Computed values

r²SCAN run on hexagonal YIn₂ (#191) finished: Drude plasma frequency = 4.73 eV, Fermi-surface rms average of vF = 6.85 ×10⁵ m/s, ρλ = 16.9 ×10⁻¹⁶ Ω m², minimum plasma frequency = 4.32 eV, maximum plasma energy ħω_p = 5.46 eV, ρ0λ along the best axis = 13.4 ×10⁻¹⁶ Ω m²
r²SCAN run on tetragonal Ca₅Zn (#123) finished: Drude plasma frequency = 3.95 eV, Fermi-surface rms average of vF = 4.37 ×10⁵ m/s, ρλ = 16.1 ×10⁻¹⁶ Ω m², minimum plasma frequency = 3.71 eV, maximum plasma energy ħω_p = 4.38 eV, ρ0λ along the best axis = 13.7 ×10⁻¹⁶ Ω m²
r²SCAN run on monoclinic Pd₃BiTe (#10) finished: Drude plasma frequency = 3.96 eV, Fermi-surface rms average of vF = 4.76 ×10⁵ m/s, ρλ = 16.1 ×10⁻¹⁶ Ω m², minimum plasma frequency = 3.49 eV, maximum plasma energy ħω_p = 4.48 eV, ρ0λ along the best axis = 12.6 ×10⁻¹⁶ Ω m²
r²SCAN run on cubic ScRhCuAl (#216) finished: Drude plasma frequency = 5.58 eV, Fermi-surface rms average of vF = 5.80 ×10⁵ m/s, ρλ = 9.43 ×10⁻¹⁶ Ω m²
r²SCAN run on orthorhombic Ti₂NbMo (#63) finished: Drude plasma frequency = 5.25 eV, Fermi-surface rms average of vF = 3.92 ×10⁵ m/s, ρλ = 7.42 ×10⁻¹⁶ Ω m², minimum plasma frequency = 4.75 eV, maximum plasma energy ħω_p = 6.05 eV, ρ0λ along the best axis = 5.54 ×10⁻¹⁶ Ω m²
r²SCAN run on Cr3RhP4 (Pm) finished: Drude plasma frequency = 1.83 eV, Fermi-surface rms average of vF = 1.86 ×10⁵ m/s, ρλ = 30.1 ×10⁻¹⁶ Ω m², minimum plasma frequency = 1.57 eV, maximum plasma energy ħω_p = 2.07 eV, ρ0λ along the best axis = 25.9 ×10⁻¹⁶ Ω m²
r²SCAN run on La2Pd5P2 (P4/mmm) finished: Drude plasma frequency = 2.48 eV, Fermi-surface rms average of vF = 4.44 ×10⁵ m/s, ρλ = 39.6 ×10⁻¹⁶ Ω m², minimum plasma frequency = 2.45 eV, maximum plasma energy ħω_p = 2.55 eV, ρ0λ along the best axis = 38.0 ×10⁻¹⁶ Ω m²
r²SCAN run on tetragonal Pd₇SbAs₂ (#139) finished: Drude plasma frequency = 4.34 eV, Fermi-surface rms average of vF = 4.90 ×10⁵ m/s, ρλ = 13.5 ×10⁻¹⁶ Ω m², minimum plasma frequency = 2.21 eV, maximum plasma energy ħω_p = 5.08 eV, ρ0λ along the best axis = 9.85 ×10⁻¹⁶ Ω m²
r²SCAN run on rhombohedral LaY₂Pd₂Al₇ (#166) finished: Drude plasma frequency = 4.02 eV, Fermi-surface rms average of vF = 5.34 ×10⁵ m/s, ρλ = 17.1 ×10⁻¹⁶ Ω m², minimum plasma frequency = 3.11 eV, maximum plasma energy ħω_p = 4.41 eV, ρ0λ along the best axis = 14.4 ×10⁻¹⁶ Ω m²
r²SCAN run on tetragonal La₂Ag₃In₄Al (#115) finished: Drude plasma frequency = 4.36 eV, Fermi-surface rms average of vF = 6.57 ×10⁵ m/s, ρλ = 18.4 ×10⁻¹⁶ Ω m², minimum plasma frequency = 3.29 eV, maximum plasma energy ħω_p = 4.80 eV, ρ0λ along the best axis = 15.3 ×10⁻¹⁶ Ω m²
r²SCAN run on Sr3Pd2Ga3 (Cmcm) finished: Drude plasma frequency = 3.17 eV, Fermi-surface rms average of vF = 4.52 ×10⁵ m/s, ρλ = 24.2 ×10⁻¹⁶ Ω m², minimum plasma frequency = 1.60 eV, maximum plasma energy ħω_p = 4.73 eV, ρ0λ along the best axis = 11.1 ×10⁻¹⁶ Ω m²
r²SCAN+rVV10 run on monoclinic Sr₅YS₆ (#12) finished: Drude plasma frequency = 2.67 eV, Fermi-surface rms average of vF = 5.85 ×10⁵ m/s, ρλ = 41.1 ×10⁻¹⁶ Ω m², minimum plasma frequency = 2.53 eV, maximum plasma energy ħω_p = 2.90 eV, ρ0λ along the best axis = 35.1 ×10⁻¹⁶ Ω m²